compound	symmetry	functional	result
MgZn4Bi	F-43m	r2SCAN	Drude plasma frequency 7.46 eV; r.m.s. Fermi speed 10.8 ×10⁵ m/s; ρλ 10.1 ×10⁻¹⁶ Ω m²
Ca2SnP	Cmcm	r2SCAN+rVV10	Drude plasma frequency 3.11 eV; r.m.s. Fermi speed 6.88 ×10⁵ m/s; ρλ 39.9 ×10⁻¹⁶ Ω m²; minimum plasma frequency 0.60 eV; plasma frequency along the direction where it is highest 4.85 eV; resistivity × MFP along the best axis 18.6 ×10⁻¹⁶ Ω m²
GaNiMg	Imma	r2SCAN	Drude plasma frequency 4.80 eV; r.m.s. Fermi speed 6.53 ×10⁵ m/s; ρλ 15.1 ×10⁻¹⁶ Ω m²; minimum plasma frequency 3.68 eV; plasma frequency along the direction where it is highest 5.78 eV; resistivity × MFP along the best axis 11.0 ×10⁻¹⁶ Ω m²
In3AuMg6	P21/m	r2SCAN	Drude plasma frequency 5.95 eV; r.m.s. Fermi speed 8.92 ×10⁵ m/s; ρλ 13.2 ×10⁻¹⁶ Ω m²; minimum plasma frequency 5.38 eV; plasma frequency along the direction where it is highest 6.62 eV; resistivity × MFP along the best axis 11.2 ×10⁻¹⁶ Ω m²
Ga3Mn4Hf2C3	C2/c	r2SCAN	Drude plasma frequency 2.24 eV; r.m.s. Fermi speed 2.61 ×10⁵ m/s; ρλ 27.4 ×10⁻¹⁶ Ω m²; minimum plasma frequency 2.09 eV; plasma frequency along the direction where it is highest 2.51 eV; resistivity × MFP along the best axis 22.0 ×10⁻¹⁶ Ω m²
Re6Eu4O19	I23	r2SCAN	Drude plasma frequency 0.95 eV; r.m.s. Fermi speed 0.67 ×10⁵ m/s; ρλ 63.4 ×10⁻¹⁶ Ω m²; charge-current spin polarization P_j -62 %
Ni3Tm2B6	Cmmm	r2SCAN	Drude plasma frequency 3.36 eV; r.m.s. Fermi speed 3.67 ×10⁵ m/s; ρλ 17.9 ×10⁻¹⁶ Ω m²; minimum plasma frequency 2.76 eV; plasma frequency along the direction where it is highest 3.69 eV; resistivity × MFP along the best axis 15.2 ×10⁻¹⁶ Ω m²
MgHf4Pd15	P4/mmm	r2SCAN	Drude plasma frequency 3.35 eV; r.m.s. Fermi speed 5.99 ×10⁵ m/s; ρλ 28.6 ×10⁻¹⁶ Ω m²; minimum plasma frequency 2.91 eV; plasma frequency along the direction where it is highest 3.55 eV; resistivity × MFP along the best axis 23.9 ×10⁻¹⁶ Ω m²
ScAuGa5	P4/mmm	r2SCAN	Drude plasma frequency 5.97 eV; r.m.s. Fermi speed 8.74 ×10⁵ m/s; ρλ 12.8 ×10⁻¹⁶ Ω m²; minimum plasma frequency 4.48 eV; plasma frequency along the direction where it is highest 6.59 eV; resistivity × MFP along the best axis 10.7 ×10⁻¹⁶ Ω m²
Ga2Y2Te	R-3m	r2SCAN	Drude plasma frequency 2.39 eV; r.m.s. Fermi speed 5.87 ×10⁵ m/s; ρλ 52.1 ×10⁻¹⁶ Ω m²; minimum plasma frequency 2.38 eV; plasma frequency along the direction where it is highest 2.39 eV; resistivity × MFP along the best axis 52.0 ×10⁻¹⁶ Ω m²
La3Sb3N	C2/m	r2SCAN+rVV10	Drude plasma frequency 2.14 eV; r.m.s. Fermi speed 4.02 ×10⁵ m/s; ρλ 49.6 ×10⁻¹⁶ Ω m²; minimum plasma frequency 0.91 eV; plasma frequency along the direction where it is highest 3.18 eV; resistivity × MFP along the best axis 25.9 ×10⁻¹⁶ Ω m²
CuPd4Sr2As3	P-4m2	r2SCAN	Drude plasma frequency 4.00 eV; r.m.s. Fermi speed 4.89 ×10⁵ m/s; ρλ 15.9 ×10⁻¹⁶ Ω m²; minimum plasma frequency 3.08 eV; plasma frequency along the direction where it is highest 4.39 eV; resistivity × MFP along the best axis 13.3 ×10⁻¹⁶ Ω m²
Rh5W	Cmmm	r2SCAN	Drude plasma frequency 5.35 eV; r.m.s. Fermi speed 4.66 ×10⁵ m/s; ρλ 8.72 ×10⁻¹⁶ Ω m²; minimum plasma frequency 4.57 eV; plasma frequency along the direction where it is highest 5.98 eV; resistivity × MFP along the best axis 7.00 ×10⁻¹⁶ Ω m²
Sc6RhIn5	Cmmm	r2SCAN	Drude plasma frequency 2.13 eV; r.m.s. Fermi speed 2.69 ×10⁵ m/s; ρλ 34.2 ×10⁻¹⁶ Ω m²; minimum plasma frequency 1.89 eV; plasma frequency along the direction where it is highest 2.26 eV; resistivity × MFP along the best axis 28.9 ×10⁻¹⁶ Ω m²
Zn2Mg3La2	C2/m	r2SCAN	Drude plasma frequency 2.96 eV; r.m.s. Fermi speed 3.94 ×10⁵ m/s; ρλ 24.1 ×10⁻¹⁶ Ω m²; minimum plasma frequency 2.73 eV; plasma frequency along the direction where it is highest 3.32 eV; resistivity × MFP along the best axis 20.0 ×10⁻¹⁶ Ω m²
Co4Mn3Ge	I4/mmm	r2SCAN	Drude plasma frequency 2.82 eV; r.m.s. Fermi speed 2.28 ×10⁵ m/s; ρλ 16.9 ×10⁻¹⁶ Ω m²; minimum plasma frequency 2.74 eV; plasma frequency along the direction where it is highest 2.95 eV; resistivity × MFP along the best axis 16.7 ×10⁻¹⁶ Ω m²
BePt4Co	P4/mmm	r2SCAN	Drude plasma frequency 6.80 eV; r.m.s. Fermi speed 6.38 ×10⁵ m/s; ρλ 7.59 ×10⁻¹⁶ Ω m²; minimum plasma frequency 5.12 eV; plasma frequency along the direction where it is highest 7.51 eV; resistivity × MFP along the best axis 6.36 ×10⁻¹⁶ Ω m²
ScZrRuCu	F-43m	r2SCAN	Drude plasma frequency 4.52 eV; r.m.s. Fermi speed 4.71 ×10⁵ m/s; ρλ 11.7 ×10⁻¹⁶ Ω m²
L21 InAg2La	-	r2SCAN	Drude plasma frequency 4.23 eV; r.m.s. Fermi speed 6.59 ×10⁵ m/s; ρλ 18.9 ×10⁻¹⁶ Ω m²
AlGaNi4Hf2	P-3m1	r2SCAN	Drude plasma frequency 4.44 eV; r.m.s. Fermi speed 4.25 ×10⁵ m/s; ρλ 11.4 ×10⁻¹⁶ Ω m²; minimum plasma frequency 3.48 eV; plasma frequency along the direction where it is highest 4.85 eV; resistivity × MFP along the best axis 9.70 ×10⁻¹⁶ Ω m²
Cu5Si2S7	C2	r2SCAN	Drude plasma frequency 1.54 eV; r.m.s. Fermi speed 1.72 ×10⁵ m/s; ρλ 39.1 ×10⁻¹⁶ Ω m²; minimum plasma frequency 1.14 eV; plasma frequency along the direction where it is highest 1.78 eV; resistivity × MFP along the best axis 28.3 ×10⁻¹⁶ Ω m²
SnInSr2	P4/mmm	r2SCAN	Drude plasma frequency 4.91 eV; r.m.s. Fermi speed 8.30 ×10⁵ m/s; ρλ 17.7 ×10⁻¹⁶ Ω m²; minimum plasma frequency 4.58 eV; plasma frequency along the direction where it is highest 5.53 eV; resistivity × MFP along the best axis 14.6 ×10⁻¹⁶ Ω m²
ZnHf4	I4/mmm	r2SCAN	Drude plasma frequency 3.81 eV; r.m.s. Fermi speed 3.36 ×10⁵ m/s; ρλ 12.8 ×10⁻¹⁶ Ω m²; minimum plasma frequency 2.49 eV; plasma frequency along the direction where it is highest 4.32 eV; resistivity × MFP along the best axis 10.3 ×10⁻¹⁶ Ω m²
VTe3	P21/m	r2SCAN+rVV10	Drude plasma frequency 1.38 eV; r.m.s. Fermi speed 2.13 ×10⁵ m/s; ρλ 59.2 ×10⁻¹⁶ Ω m²; minimum plasma frequency 0.83 eV; plasma frequency along the direction where it is highest 1.72 eV; resistivity × MFP along the best axis 40.7 ×10⁻¹⁶ Ω m²